Computed values

crystal & system & method & remark & initial-state O 1s binding-energy shift (relative to its element's mean in the defect-free film) [eV] & initial-state O 1s binding-energy shift (relative to the same atom without the defect) [eV] \\
\hline
a-InGaZnO (In:Ga:Zn = 5:1:6) & O atom (bonded to 1 In, 1 Ga and 2 Zn; 3.38 Å from the defect) at an O vacancy (charge +2; the missing O was bonded to 2 In and 2 Zn; nearest metals Zn at 2.3 Å, In at 2.4 Å, Zn at 2.5 Å, In at 2.6 Å and Zn at 3.0 Å) & r²SCAN & not checked against measurements; a learned potential made the glass; without the cell's charged background, about 0.2 eV higher per unit of positive charge; with the core hole its sign may differ & 0.12 & 0.10 \\
a-InGaZnO (In:Ga:Zn = 3:1:1) & O atom (bonded to 2 In and 1 Ga; to 2 In and 2 Ga without the defect; 3.50 Å from the defect) at an O vacancy (charge +2; the missing O was bonded to 3 In; nearest metals In at 2.2 Å, In at 2.2 Å, In at 2.7 Å, In at 3.4 Å and In at 3.6 Å) & r²SCAN & not checked against measurements; a learned potential made the glass; includes a lasting rearrangement of the glass; without the cell's charged background, about 0.2 eV higher per unit of positive charge; with the core hole its sign may differ & -0.28 & -0.24 \\
amorphous InGaZnO$_4$ quenched at 270 K/ps & O atom (bonded to 1 In, 2 Ga and 1 Zn; 2.79 Å from the defect) at interstitial H (charge -1; as a hydroxyl; nearest metals Ga at 2.4 Å, In at 2.5 Å, Zn at 2.6 Å, In at 2.7 Å and Zn at 2.7 Å) & r²SCAN & not checked against measurements; a learned potential made the glass; it may ionize in a larger cell; metals trap two of the electrons, and in HSE06 such forms are almost never as stable as charge +1; includes a lasting rearrangement of the glass; without the cell's charged background, about 0.2 eV higher per unit of positive charge; with the core hole its sign may differ & 0.55 & 0.26 \\
a-InGaZnO (In:Ga:Zn = 3:1:2) & O atom (bonded to 2 In and 2 Zn; 3.57 Å from the defect) at interstitial H (charge -1; as H on metal; nearest metals Ga at 1.6 Å, Zn at 2.1 Å, In at 3.1 Å, Zn at 3.2 Å and In at 3.3 Å) & r²SCAN & not checked against measurements; a learned potential made the glass; usually not the lowest form at this charge; includes a lasting rearrangement of the glass; without the cell's charged background, about 0.2 eV higher per unit of positive charge; with the core hole its sign may differ & 0.10 & -0.08 \\